compound  space group  case  theory  result
NiPtS2  I4_122, No. 98  -  PBEsol+DMFT  maximum PM-phase persistent d-shell moment 0.283 Bohr magnetons; max. instantaneous d moment 1.019 Bohr magnetons; m*/m_band 1.562
(110)-oriented CoHfRuZr surface  F-43m, No. 216  4.5 Å thin film  r2SCAN+SOC  work function 3.9 eV